Simulation summary

aqueous-phase reaction of H3PO4, aided by H3O⁺, with the silicon nitride model compound Si(NHSiH3)(OH)2-NHSiH3 to break the Si–N bond, 3 further explicit waters, etchant at 1 mol/L, its parts already together, associative path; ωB97M-V/SMD//B3LYP-D4 (remark: this method missed its lab check; ωB97M-V's Si-N barriers are far below those from measured etch rates); gas-phase electronic part of the Gibbs energy barrier at 25 °C 31.5 kJ/mol; continuum solvation part of the Gibbs energy barrier at 25 °C 7.6 kJ/mol; zero-point part of the Gibbs energy barrier at 25 °C -12.5 kJ/mol; thermal enthalpy part of the Gibbs energy barrier at 25 °C -0.9 kJ/mol; entropic (-TΔS) part of the Gibbs energy barrier at 25 °C 0.8 kJ/mol
MgSiO3 with an amorphous structure, reaction Si-O + H2 → Si-H + H-O of one molecule with one Si-O bond, at one 1.56 Å bond picked for a low transition state, with the attacked Si bonded to 4 O, and the leaving O to 1 Si and 1 Mg at an angle of 144° to the bond; r²SCAN+rVV10 (remark: this method missed its lab check on reaction energies; a learned potential made the glass; the search is unsure in glasses with a metal; the attacked bond doesn't fully break); reaction energy (from the free gas and the empty glass, negative if favourable) 1.26 eV